First-principles data

crystal  space group  system  functional  remark  result
SnHgTeSe  Cm  -  r2SCAN meta-GGA  -  m$_{h}$* (harmonic average over directions) 0.613 mₑ
tetragonal BaGaPdSi$_{2}$  I4mm  -  HSE06 hybrid DFT  without LO-TO splitting  highest Γ-point phonon frequency 284 1/cm
KBaP  F-43m  -  HSE06 hybrid DFT  doubtful  m$_{h}$* (harmonic average over directions) 1.244 mₑ
rock-salt TiC  Fm-3m  +1.5% uniaxial strain along [110], other dimensions held  DFT-LDA  -  DOS within ~0.2 eV of E$_{F}$ 0.150 states/eV per atom; avg. Fermi velocity v$_{F}$ 5.463 10⁵ m/s; strain energy 3.513 meV per atom; uniaxial tensile stress (negative in compression) 7.686 GPa
trigonal CMoNTi  P$\bar{3}$m1  -  optB88-vdW  -  calculated bandgap 0.00 eV
orthorhombic AlCaSiZn$_{2}$  Imm2  -  optB86b-vdW  -  volume 18.3 Å³ per atom
trigonal CGeSi  P3m1  at 3 GPa  HSE06 hybrid DFT  -  DOS within ~0.2 eV of E$_{F}$ 0.151 states/eV per atom
cubic Cu$_{3}$W  Pm$\bar{3}$m  on the lattice of WRu3  N12  doubtful  minimum optical phonon frequency ω$_{min}$ at the Γ point (imaginary modes negative) 51.27 1/cm
ilmenite-type MnNiO3  R-3  -2% biaxial strain in the (0001) plane  PET-OMat-S (machine-learned potential)  without LO-TO splitting  highest Γ-point phonon frequency 644 1/cm
trigonal Mg$_{2}$Pd  P$\bar{3}$m1  -  DFT (PBEsol)  -  bulk elastic modulus 71 GPa
hexagonal Hg$_{3}$S$_{2}$Te  P6$_{3}$mc  -  DFT (PBEsol)  without LO-TO splitting  highest Γ-point phonon frequency 269 1/cm
orthorhombic As$_{4}$Ca$_{2}$CsRb$_{3}$Sr$_{2}$  Fmm2  at 1.5 GPa  optB88-vdW  -  volume 35.8 Å³ per atom
orthorhombic SrAl$_{2}$O$_{4}$ (strontium aluminate)  Pnma  -  SevenNet-0 (machine-learned potential)  -  minimum optical phonon frequency ω$_{min}$ at the Γ point (imaginary modes negative) 95.94 1/cm
rhombohedral BaO$_{8}$S$_{2}$Sr  R$\bar{3}$  -  HSE06 hybrid DFT  -  minimum optical phonon frequency ω$_{min}$ at the Γ point (imaginary modes negative) 58.39 1/cm
tetragonal C$_{6}$HfTa$_{2}$W$_{3}$  P4/mmm  on the lattice of HfTa2Nb3C6  HSE06 hybrid DFT  -  DOS within ~0.4 eV of E$_{F}$ 0.328 states/eV per atom
orthorhombic AuBTi  Cmcm  -  optB88-vdW  -  formation energy from the elements -0.69 eV atom⁻¹
Pb2SnSSe2  I4mm  -  DFT (PBEsol)  -  bulk elastic modulus 55 GPa
BeCu2BrCl3  Cm  -  BEEF-vdW  -  m$_{h}$* (harmonic average over directions) 2.355 mₑ; formation energy referenced to the I$\bar{4}$2m phases of BeCu$_{2}$Cl$_{4}$ and BeCu$_{2}$Br$_{4}$ 2.148 meV per atom
MnTe  P63mc  on the lattice of CdTe  PBEsol+DMFT  -  long-time d-shell moment in the paramagnet (maximum over sites) 4.854 μB; max. d-shell μ$_{inst}$ 4.869 μB
rhombohedral As$_{2}$BrCa$_{4}$H  R$\bar{3}$m  -  r2SCAN meta-GGA  -  minimum optical phonon frequency ω$_{min}$ at the Γ point (imaginary modes negative) 52.19 1/cm; ε$_{∞}$ (isotropic average) 5.790; isotropically averaged refractive index n(λ → ∞) 2.406
Al6N2P2SbAs  P1  -  MACE-MPA-0 (machine-learned potential)  -  volume 18.1 Å³ per atom
cubic Br$_{6}$CdCs$_{2}$Sn  Fm$\bar{3}$m  on the lattice of Cs2CdSnCl6  r2SCANh  -  calculated bandgap 1.67 eV
tetragonal AlCu$_{6}$Ir  P4/mmm  -  PET-MAD-S 1.6 (machine-learned potential)  -  formation energy from the elements -0.05 eV atom⁻¹
hexagonal C$_{2}$GaGeV$_{4}$  P$\bar{6}$m2  -  r2SCAN-L  -  DOS within ~0.2 eV of E$_{F}$ 0.558 states/eV per atom